Calculated properties

| crystal | space group | system | functional | remark | distance between the Si-N neighbours that the load stretches most (at 12% compressive strain) [Å] | distance between the Si-N neighbours that the load stretches most (at 14% compressive strain) [Å] | distance between the Si-N neighbours that the load stretches most (at 16% compressive strain) [Å] | distance between the Si-N neighbours that the load stretches most (at 18% compressive strain) [Å] | distance between the Si-N neighbours that the load stretches most (at 20% compressive strain) [Å] | distance between the Si-N neighbours that the load stretches most (at 22% compressive strain) [Å] |
|---|---|---|---|---|---|---|---|---|---|---|
| hexagonal silicon nitride | P6$_{3}$/m, No. 176 | β-Si$_{3}$N$_{4}$-type phase, compressive loading in the [0001] direction, remaining stresses relaxed to zero | DFT-r2SCAN | past the first instability in r2SCAN | 1.726 | 1.727 | 1.726 | 1.725 | 1.725 | 1.725 |